In4TeSe2S, sheet; PBE0@PBE; theoretical bandgap 2.83 eV
WMoS4 [P-6m2], Nb substituting for W, 1 in 4; PBE+D3(BJ); length of lattice vector a 3.176 Å; unit-cell edge length c 11.94 Å; average bond length at the dopant site (6 nearest neighbors) 2.434 Å; atomic volume change ΔΩ/Ω<sub>0</sub> 0.272 %
HfNbS4 [P-3m1]; PBE+D3(BJ); mean density of states in a window of roughly ±0.4 eV centred on E<sub>F</sub> 0.344 states/eV per atom
Ga2TeSe [R3m], sheet, 1 layer; optB86b-vdW (remark: doubtful); valence band maximum below the vacuum level 5.21 eV
hcp Ru [P63/mmc], (0001) surface, 6.4 Å film; r2SCAN+SOC; mean density of states in a window of roughly ±0.2 eV centred on E<sub>F</sub> 0.866 states/eV per atom
(11-20)-oriented In<sub>2</sub>GaN<sub>3</sub> surface [P3m1, no. 156], 6.8 Å thick film; DFT-HSE06; valence band maximum below the vacuum level 5.99 eV
Zn<sub>5</sub>SeTe<sub>4</sub> [R3m, no. 160]; DFT-PBEsol; length of lattice vector a 4.235 Å; unit-cell edge length c 51.74 Å
(100)-oriented Zr<sub>3</sub>Ga<sub>2</sub> surface [P4/mbm, no. 127], 10.9 Å thick film; DFT-PBEsol; work function Φ 3.75 eV
LaYNb2O8 [C2]; vdW-DF (remark: doubtful: it includes the strain energy of another functional's geometry); E<sub>f</sub> -3.34 eV/atom
CuPt-ordered Ga<sub>2</sub>PAs [R3m, no. 160]; DFT-PBEsol; mean atomic volume 21.3 A^3/atom
CoCuAl<sub>2</sub> [P4/mmm, no. 123], neutral missing Cu atom, 32-atom host supercell; DFT-PBEsol (remark: doubtful); net μ<sub>spin</sub> per cell 2.383 Bohr magnetons
1T-HfSe<sub>2</sub> [P-3m1, no. 164], atomically thin sheet, 2-layer slab; PBE+D3(BJ); conduction band minimum below the vacuum level 5.02 eV
MoWN2 [P3m1], Cr substituting for W (site 1 of 2), 1 in 8; RPBE (remark: doubtful); mean density of states in a window of roughly ±0.4 eV centred on E<sub>F</sub> 0.435 states/eV per atom
Sc<sub>2</sub>YInO<sub>6</sub> [R3, no. 146]; DFT-PBEsol (remark: doubtful); hole conductivity effective mass (directional harmonic mean) 1.746 mₑ
Mg2CdO3 [Immm], (010) surface, 6.7 Å film; revPBE; theoretical E<sub>g</sub> (direct) 1.898 eV
(111)-oriented cuprite Cu<sub>2</sub>O surface, 7.3 Å thick film; DFT-PBEsol; mean nearest-neighbour distance 1.830 Å; z<sub>max</sub> − z<sub>min</sub> of the slab's atomic positions 6.173 Å; shortest interatomic contact 1.813 Å
(11-20)-oriented InScSe<sub>3</sub> surface [P6<sub>3</sub>/mmc, no. 194], 6.5 Å thick film; DFT-PBEsol; γ<sub>surf</sub> 0.46 J/m^2
V<sub>2</sub>NbN<sub>3</sub> [P-6m2, no. 187], neutral missing Nb atom, 24-atom cell, μ<sub>i</sub> = μ<sub>i</sub>(pure element); MACE-MPA-0 (machine-learned potential); formation energy E<sub>f</sub> 2.18 eV
chalcopyrite CdGeAs2 [I-42d]; DFT-PBE; mean atomic volume 26.4 A^3/atom
AuCuGe<sub>2</sub> [P-3m1, no. 164]; PET-OMAD-S (machine-learned potential); mean atomic volume 16.9 A^3/atom
SiGe<sub>5</sub>N<sub>8</sub> [I-4, no. 82], neutral missing Ge atom (site 1 of 2), 28-atom host supercell; optB86b-vdW; theoretical widest gap in the density of states around E<sub>F</sub> 1.353 eV; theoretical E<sub>gap</sub> (HOMO-LUMO) 0.000 eV
InAsSb<sub>2</sub>Se<sub>2</sub>Te<sub>4</sub> [Imm2, no. 44]; LAK; mean density of states in a window of roughly ±0.4 eV centred on E<sub>F</sub> 0.499 states/eV per atom
Ga<sub>2</sub>In<sub>3</sub>As<sub>5</sub> [R3m, no. 160]; DFT-r2SCAN; mean atomic volume 26.2 A^3/atom
GeBi2Te4, neutral Te vacancy (next to 3 Bi) in a sheet, 28-atom cell; DFT-PBEsol (remark: doubtful); conduction band minimum below the vacuum level 4.81 eV
BInP<sub>2</sub> [P-4m2, no. 115], Si-for-In substitution, 1 in every 8 substituted; DFT-PBE; length of lattice vector a 3.576 Å; unit-cell edge length c 5.518 Å; average bond length at the dopant site (4 nearest neighbors) 2.296 Å; atomic volume change ΔΩ/Ω<sub>0</sub> -2.243 %
Hf<sub>3</sub>Co<sub>2</sub>RuB<sub>3</sub> [Amm2, no. 38]; DFT-PBEsol; mixing enthalpy with respect to P-62m HfRuB and P-62m HfCoB 9.309 meV atom⁻¹
(0001)-oriented Pt<sub>2</sub>Ni surface [P-3m1, no. 164], 19.4 Å thick film; DFT-PBEsol; work function Φ 5.53 eV
SbI<sub>3</sub>ClF<sub>7</sub> [P1, no. 1]; r2SCAN+D3(BJ)-ATM (remark: doubtful); hole conductivity effective mass (directional harmonic mean) 3.939 mₑ
(11-20)-oriented Hg3SSeTe surface [P3m1, No. 156], 8.9 Å film; DFT-PBE; valence band maximum below the vacuum level 5.29 eV
Sr3GaN3 [P63/m], (0001) surface, 5.4 Å film; PET-OMat-S (machine-learned potential); γ<sub>surf</sub> 0.46 J/m^2
AlB2N3 [Amm2]; rVV10; mean atomic volume 10.4 A^3/atom
Ag; DFT-PBE; B<sub>0</sub> 91 GPa [expt.: bulk modulus 100 GPa (fcc)]